| Crystal | Space group | Method | Calculated energy gap [eV] |
|---|---|---|---|
| Bi2CuAgBa | #129 | HSE12 | 0.00 |